Computed values

When the (001) AgScSe₂ surface (space group No. 19) (13.1 Å film) is calculated with optPBE-vdW, the ionisation energy is 6.08 eV.
When a sheet of Tl2HfSe3 (space group P21/m) (1 layer) is calculated with rVV10, the ionisation energy is 4.12 eV.
We ran LDA on a thin film exposing the (010) face of Ta₂SrO₆ (about 8 Å thick (on the ordered crystal's own axes), with Sb for the outermost Ta) and found that its ionisation energy is 6.92 eV.
We ran PBEsol on the (100) Ag₂KPSe₄ surface (space group No. 121) (6.8 Å film) and found that its ionisation energy is 4.63 eV.
When a two-dimensional structure of ordered Hf₀.₆Ti₀.₄S₀.₄Se₁.₆ (space group No. 12) (2 layers) is calculated with r²SCAN+D3(BJ)-ATM, the ionisation energy is 5.74 eV.
When the (010) AuCsClF₂ surface (space group No. 12) (9.8 Å film) is calculated with r2SCAN, the ionisation energy is 6.39 eV.
We ran LDA on the (110) surface of Cd2OSe (space group Cmc21) (3.6 Å film) and found that its ionisation energy is 5.81 eV.
We ran r²SCAN+D3(BJ) on the (11-20) In₂Cd₂O₅ surface (space group No. 160) (3.5 Å film) and found that its ionisation energy is 5.92 eV.
We ran rVV10 on a two-dimensional structure of USeO₅ (space group No. 11) (2 layers) and found that its ionisation energy is 7.20 eV.
When the (001) surface of Ba2MgO3 (space group C2/c) (18.7 Å film) is calculated with HSE06, the ionisation energy is 4.94 eV.
We ran r2SCAN on the (10-11) TiCr₂Ag₂Se₆ surface (space group No. 162) (8.3 Å film) and found that its ionisation energy is 5.43 eV.
We ran HISS on the (100) InZnNO surface (space group No. 29) (14.7 Å film) and found that its ionisation energy is 6.33 eV.
We ran HISS on the (11-20) Mg₅CaAs₄ surface (space group No. 164) (6.4 Å film) and found that its ionisation energy is 5.06 eV.
When a neutral selenium vacancy defect (next to 3 Ga) in a sheet of ordered In₀.₂₅Ga₀.₇₅Se₀.₇₅S₀.₂₅ (48-atom cell) is calculated with HISS (remark: doubtful), the ionisation energy is 6.15 eV.
When the (010) ZrSnS₃ surface (space group No. 62) (3.7 Å film) is calculated with r²SCAN+D3(BJ), the ionisation energy is 6.43 eV.
When the (100) ordered Cd₀.₅Zn₀.₅S surface (space group No. 115) (5.9 Å film) is calculated with PBEsol, the ionisation energy is 5.84 eV.